DFT results

| formula | symmetry | method | shortest Ni–S bond length [angstrom] | shortest Ba–S bond length [angstrom] |
|---|---|---|---|---|
| Ba1 Ni2 S3 | P4$_1$2$_1$2 | r2SCAN | 2.19 | 3.15 |